First-principles data

Crystal & Symmetry & Method & Calculated minimum direct band gap [eV] \\
\hline
CsNi(CN)$_{2}$Br & I4/mmm, No. 139 & hybrid DFT (HSE06) & 3.86 \\